Simulation summary

SiN adsorbed on the Al-terminated θ-CuAl₂(001) surface was studied in rev-vdW-DF2 (remark: this method missed its lab check), where its formation energy (against NH3(g), SiH4(g) and H2(g)) equals -0.25 eV.
atomic H adsorbed on Ru(0001) precovered with 2.9 tmm per nm² (1.02 nm² cell, tmm: trimethylenemethane) was studied in rev-vdW-DF2 (remark: this method missed its lab check on clean surfaces), where its formation energy (against H2(g)) equals -0.43 eV and its change in adsorption energy from the clean surface (positive if weaker) equals 0.19 eV.